First-principles data

- beta-quartz germanium(IV) oxide (P6₂22), 4 GPa: GGA-PBEsol conduction-band effective mass 0.40 m_e